Computed values

We ran PBE+U on GdZrPt₆ [P6₃/mmc, hexagonal] and found that its volume is 17 Å3/atom.
When ZrSnSe₄ [Imma, orthorhombic] (biaxially strained by +2% in the (100) plane, cell otherwise fixed) is calculated with PBE, the ⟨dNN⟩ is 2.733 Å, the minimum first-shell distance around Se is 2.706 Å and the longest Se bond length in the first coordination shell is 2.849 Å.
We ran PBE on ordered AlSb₀.₇₅As₀.₂₅ [Amm2, orthorhombic] (biaxially strained by +1.6% in the (001) plane) and found that its longest Al bond length in the first coordination shell is 2.723 Å and its strain perpendicular to the (001) plane is -1.520 %.
We ran PBE+D3(BJ) on WReS₂Se₂ [P6̄m2, hexagonal] (biaxially strained by +0.8% in the (112̄0) plane) and found that its strain perpendicular to the (112̄0) plane is -0.167 %.
We ran PBE on wurtzite AlAs and found that its ΔHf is -0.5 eV atom⁻¹. When AlAs (F-43m) is measured, the formation enthalpy is -0.6027 eV/atom (298.15 K).
We ran PBE on Lu5Co4Ni15C6 [P6/mmm] and found that its maximum atom-resolved spin moment is 1.380 μB.
We ran PBE on ordered Hf₀.₂₅Ti₀.₇₅Si₂ [C222, orthorhombic] and found that its unit-cell edge length a is 4.871 Å, its b is 8.664 Å, its cell parameter along the c axis is 8.371 Å, its density is 5.140 g/cc and its ⟨dNN⟩ is 2.569 Å.
When wurtzite HgS (uniaxially strained by -3.6% along [112̄0]) is calculated with PET-MAD-S 1.6 (machine-learned potential), the min. optical phonon freq. at Γ (imag. as negative) is 23.15 cm⁻¹.
When G-phase Sc₆Co₁₆Si₇ is calculated with PBE, the volume is 13 Å3/atom.
When an atomically thin sheet of ordered GeS₀.₅Se₀.₅ is calculated with PBE, the electron affinity χ is 3.3 eV.
We ran revPBE on SrAl₄ [I4/mmm, tetragonal] (biaxially strained by +1.5% in the (110) plane) and found that its near-Fermi-level density of states (DOS, window half-width ≈ 0.2 eV) is 0.268 states/eV per atom.
We ran rigid-ion Morse (force field) on ZrSi₃O₈ [Fmm2, orthorhombic] (uniaxially strained by -2% along [001]) and found that its strain-induced change in total energy is 2.012 meV per atom and its longitudinal stress in uniaxial tension (+) or compression (−) is -1.456 GPa.